First-principles data

We ran HSE06-D3(BJ)//r2SCAN+rVV10 on the etch step (*Si)(*SiH)2SiBr + H2O(g) → (*Si)(*SiH)SiBr(OH) + *SiH2 (H2O breaking the Si-Si chain bond) on Si(110) surface with each topmost Si atom bonded to one H atom (1.25 nm² supercell) (remark: r2SCAN+rVV10 missed its lab check on barriers) and found that its E_act (adsorbed reactants → TS) is 2.65 eV, its transition-state energy relative to the separated reactants is 2.48 eV and its back-reaction barrier is 1.72 eV.

When a Ga atom (bonded to 5 O; 3.53 Å from the defect) at an O vacancy with one H 4.1 Å away (charge -1; as H on metal; the missing O was bonded to 2 Ga and 1 Zn; the metals nearest to the vacant site are In at 2.0 Å, In at 2.1 Å, In at 2.4 Å, Ga at 2.8 Å and Ga at 3.5 Å) in InGaZnO4 with an amorphous structure is calculated with r2SCAN (remark: not checked against measurements; a learned potential made the glass; it may ionize in a larger cell; metals trap two of the electrons, and in HSE06 such forms are almost never as stable as charge +1; without the cell's charged background, about 0.2 eV higher per unit of positive charge; with the core hole its sign may differ), the initial-state contribution to the Ga 1s binding energy shift from the average over Ga atoms in the defect-free film is 0.28 eV and the initial-state Ga 1s core-level binding energy shift relative to the same atom in the defect-free structure is 0.08 eV.